DFT results

1. CaMg₃Al₈ (P3m1, No. 156), Ge(Al) defect (site 4 of 4), 1 in 24: r2SCAN substitution energy 0.06 eV
2. Ca₆Sn₂NF (I4/mmm, No. 139), Sb(Sn) defect, 1 in 6: HSE06 substitution energy -0.13 eV
3. A15 Mo3Pt (Pm-3n), As substituting for Pt, 1 in 8: SCAN+rVV10 (remark: doubtful: it includes the strain energy of another functional's geometry) substitution energy 0.32 eV
4. ordered Ga₀.₂₅Al₀.₇₅P₀.₂₅As₀.₇₅ (Pmm2, No. 25), Hg(Ga) defect, 1 in 4: PET-MAD-S 1.6+D3(BJ) (machine-learned potential) substitution energy 1.51 eV